{"formula": "BaPd4Bi2", "sg": "I4/mcm", "xc": "DFT (r2SCAN)", "perceptual lightness L*": 71, "a*": 3, "CIELAB yellow-blue coordinate b*": -1, "C*_ab": 3}
{"formula": "La2Cu2Ga3", "sg": "Cmcm", "xc": "DFT (r2SCAN)", "perceptual lightness L*": 77, "a*": 0.00, "CIELAB yellow-blue coordinate b*": 0.00, "C*_ab": 0.00}